Calculated properties

* C40 NbSi2 (space group P6222), (0001) surface, 8.8 Å film: DFT (PBEsol) specific surface energy 2.50 J m⁻²
* Hf<sub>7</sub>ZrCN<sub>7</sub> (space group P1), neutral Va<sub>N</sub> defect (site 1 of 7), 32 atoms per supercell, pure elements as reference: PET-OMat-S (machine-learned potential) ΔE<sub>f</sub> 3.30 eV
* KBiS2 (space group R-3m), (11-20) surface, 8.2 Å film: SevenNet-l3i5+D3(BJ) (machine-learned potential) specific surface energy 0.46 J m⁻²
* ordered In<sub>0.25</sub>Ga<sub>0.75</sub>N (space group P3m1), Si<sub>Ga</sub> defect (site 3 of 3), 1 out of 12: DFT (PBE) lattice parameter a 3.290 Å, lattice parameter c 10.85 Å, mean dopant-site bond length (CN = 4) 1.825 Å, ΔV/V (per-atom volumes) -0.482 %